monoclinic HfO2 [P21/c], Nb on Hf's site next to Sn on Hf's site, charge 0, spin 1/2, about C1 symmetry, nucleus: Hf with 7 O at 2.03 to 2.25 Å, 3.28 Å from the atom with the most spin
functional: DD-PBE0 on HSE06 geometries
∫(ρ↑ − ρ↓) dV over the atom's Voronoi cell: 0.000 electrons

4H-SiC [P63mc], F on C's site next to Si on C's site, 4H polytype, charge 0, spin 1/2, on the quasi-cubic site of C and the quasi-cubic site of C, about C1 symmetry, nucleus: Si with 4 Si at 2.17 to 2.21 Å, part of the defect, 3.51 Å from the atom with the most spin
functional: r²SCAN on HSE06 geometries
∫(ρ↑ − ρ↓) dV over the atom's Voronoi cell: 0.015 electrons